| Formula | Symmetry | System | Method | Result |
|---|---|---|---|---|
| Ga3InO8Zn2 | R-3m, No. 166 | - | r²SCAN+D3(BJ)-ATM | atomic volume 10.8 Å3/atom |
| tetragonal CaO4W | - | sheared by +2.25% between the [110] and [001] axes | r²SCAN | strain energy 0.699 meV per atom; shear stress component 0.766 GPa |